Computed values

r2SCAN+rVV10 run on Ca3Na2Cl8 (#12) finished: C46 = 1.8 GPa
r²SCAN run on CsTl3(SeO3)2 (P-3) finished: C11 = 41.7 GPa, C12 = 29.7 GPa, C13 = 21.1 GPa, C33 = 28.3 GPa, C44 = 8.2 GPa, C14 = -2.3 GPa